DFT results

As6S2Te7 in C2/m by MACE-MPA-0+D3(BJ) (machine-learned potential) -> enthalpy of formation -0.04 eV/atom
ScTaZn4 in P6_3mc by r2SCAN meta-GGA -> enthalpy of formation -0.14 eV/atom